Computed values

With ωB97M-V//r2SCAN+rVV10, we obtain for the etch step (*O)2SiF(OH) + HF(g) → (*O)SiF2(OH) + *OH (HF breaking the Si-O back bond) on α-quartz SiO<sub>2</sub>(0001) with 9.7 OH per nm², all in geminal Si(OH)2 pairs (1.44 nm² cell) (remark: r2SCAN+rVV10 missed its lab check on barriers) an activation barrier (from the adsorbed state) of 1.68 eV, a transition-state energy (relative to the separated reactants) of 1.21 eV and a reverse barrier of 1.27 eV. Calculations on the etch step (*Si)3Si• + HBr(g) → (*Si)3SiBr + H(g) (the dangling bond taking Br from HBr) on H-terminated Si(111) (one H per surface Si atom) (1.15 nm² cell) with HSE06-D3(BJ)//r2SCAN+rVV10 (remark: this method missed its lab check on barriers; semilocal DFT tends to lower or remove radicals' barriers) yield an activation barrier (from the adsorbed state) of 0.57 eV, a transition-state energy (relative to the separated reactants) of 0.27 eV, a reverse barrier (from the adsorbed products) of 0.16 eV and an overall barrier (largest rise from any state to a later one, desorption included) of 0.57 eV. Calculations on the reaction H* + Br* → HBr(g) (recombinative desorption) at the two atoms of one dimer (Si-H and Ge-Br) on otherwise H-terminated Si(001)-(2×1) (2.36 nm² cell) with rev-vdW-DF2//r2SCAN+rVV10 (remark: r2SCAN+rVV10 missed its lab check on barriers; the saddle may be that of another motion) yield an activation barrier of 2.25 eV, a reverse barrier (from the adsorbed products) of 0.02 eV and an overall barrier (largest rise from any state to a later one, desorption included) of 2.41 eV. With HSE06-D3(BJ)//r2SCAN+rVV10, we obtain for the reaction Hf-N-H* + SiH2Cl2 → Hf-N-SiH2Cl* + HCl (next cycle's ligand exchange; following N-H* + HfCl4 → N-HfCl3* + HCl and then N-HfCl3* + NH3 → N-HfCl2(NH2)* + HCl and then N-HfCl2(NH2)* + NH3 → N-HfCl(NH2)2* + HCl and then N-HfCl(NH2)2* + NH3 → N-Hf(NH2)3* + HCl; the grafted Hf is bonded to one N and two NH2 of the surface) on β-Si<sub>3</sub>N<sub>4</sub>(0001) bearing 6.0 NH<sub>2</sub> groups and 6.0 NH groups per nm² (1.50 nm² cell) (remark: r2SCAN+rVV10 missed its lab check on barriers; a barrierless path may exist; other bonds change too; the saddle covers only part of the step) an activation barrier (from the adsorbed state) of 0.78 eV, a transition-state energy (relative to the separated reactants) of -1.13 eV, a reverse barrier (from the adsorbed products) of 0.17 eV and an overall barrier (largest rise from any state to a later one, desorption included) of 1.68 eV.